At the PET-OMAD-S (machine-learned potential) level, NaCl-type ZrP shows a Poisson's ratio from the Hill-averaged bulk and shear moduli of 0.313, a longitudinal acoustic velocity (polycrystalline average) of 6.197 km/s, a polycrystalline transverse sound velocity of 3.233 km/s and an elastic Debye temperature θD of 411.6 K.

According to r2SCAN+D3(BJ)-ATM, the cadmium thorium sulfide Cd2ThS4 (Cmmm) has a calculated smallest direct gap of 0.751 eV.

According to PBEsol, Mg2B2C (C2/m) has a density ρ of 2.085 g cm⁻³, an avg. NN distance rNN of 1.821 angstrom, an a-axis length of 4.784 angstrom, a cell length b of 4.787 angstrom, a lattice parameter c of 6.139 angstrom and a lattice angle β of the conventional cell of 111.3 °.

When ZnSe (zincblende, F-43m) is measured, the band gap is 2.71 eV (300 K). According to LDA, the zinc selenide ZnSe (P4_2/mnm) has a calculated smallest direct gap of 1.421 eV.

According to HSE06, AgAcOSe (P4/nmm) has an a-axis length of 4.242 angstrom, a lattice parameter c of 9.492 angstrom, a density ρ of 8.359 g cm⁻³ and an avg. NN distance rNN of 2.619 angstrom.

At the LDA level, Cu2MgSiS4 (I-42m) (remark: without LO-TO splitting) shows a maximum zone-center phonon frequency (no LO-TO splitting) of 513 1/cm.

At the r2SCAN level, the hafnium vanadium nitride Hf3VN4 (P-6m2) shows a V/N of 10.9 Å^3/atom.

According to AK13, Ba3SiSeS3O (R3m) has a calculated band gap Eg of 4.19 eV.

At the rVV10 level, the tin niobium telluride Sn2NbTe2 (I4/mmm) (remark: without LO-TO splitting) shows a maximum zone-center phonon frequency (no LO-TO splitting) of 164 1/cm.

According to LDA, the copper scandium oxide CuSc2O (R3m) (+1.5% equibiaxial strain in (0001)) has an electronic density of states near the Fermi level (within about 0.2 eV) of 0.750 states/eV per atom, an average Fermi velocity of 2.405 10⁵ m/s, a strain-induced change in total energy of 3.497 meV atom⁻¹ and a mean in-plane stress (negative in compression) of 2.912 GPa.

At the MACE-MPA-0 (machine-learned potential) level, intermetallic SrLaRu2Sn2 (P4mm) shows an elastic stiffness coefficient c44 of 18.09 GPa, a Poisson's ratio from the Hill-averaged bulk and shear moduli of 0.277, a longitudinal acoustic velocity (polycrystalline average) of 3.434 km/s, a polycrystalline transverse sound velocity of 1.908 km/s and an elastic Debye temperature θD of 213.8 K.

At the PBEsol level, Al3P2As (I-4m2) shows a lowest optical-branch frequency at the BZ center (negative for an imaginary mode) of 101.5 1/cm, an average high-frequency dielectric constant of 8.738, an average lattice thermal conductivity at 300 K of 42.63 W/(m·K), a κph(300 K) perpendicular to the c axis of 48.25 W/(m·K), a κl,avg (300 K, no isotope scattering) of 42.63 W/(m·K) and an orientationally averaged refractive index in the long-wavelength limit of 2.956.

At the MACE-MPA-0 (machine-learned potential) level, ZrMgSiO5 (Cc) shows a V/N of 12.8 Å^3/atom.

At the PBEsol level, Ba3S2Se (P-3m1) shows a K0 of 44 GPa.

At the SevenNet-0 (machine-learned potential) level, intermetallic Ti4NbCo5 (P4/mmm) shows a ΔEf of -0.36 eV/atom.

At the PET-OMAD-S (machine-learned potential) level, Hg6S5Se (R3m) shows a ΔEf of -0.19 eV/atom.

According to PBEsol, intermetallic Fe5Ga (Cmmm) has an electronic density of states near the Fermi level (within about 0.2 eV) of 0.873 states/eV per atom, a degree of spin polarisation around EF of -10.72 % and a largest atomic spin magnetic moment of 2.325 μ_B.

At the HSE06 level, the strontium lead copper antimonide SrPbCu2Sb2 (P-3m1) shows a ΔEf of -0.42 eV/atom.

At the PBEsol level, Lu2CN2O2 (P63/mmc) shows a K0 of 139 GPa.

At the PBEsol level, TaVTi4Ga2 (I4/mmm) (on the lattice of TaVMn4Ga2) shows an electronic density of states near the Fermi level (within about 0.2 eV) of 1.151 states/eV per atom.

At the rev-vdW-DF2 level, the zirconium titanium selenide Zr2TiSe6 (C2/m) shows a V/N of 24.5 Å^3/atom.

According to SevenNet-0 (machine-learned potential), intermetallic VPd2Au (P4/mmm) (-0.75% uniaxial strain parallel to [100]) has a strain-induced change in total energy of 0.441 meV atom⁻¹ and a σ (uniaxial, tension positive) of -1.262 GPa.

According to r2SCAN, YbPtSb (F-43m) (remark: doubtful) has an electronic density of states near the Fermi level (within about 0.4 eV) of 5.617 states/eV per atom.

At the LDA level, Al2Au2SeS3 (Cm) (remark: doubtful) shows a directional harmonic mean hole mass ⟨1/mh*⟩⁻¹ of 0.610 m_e.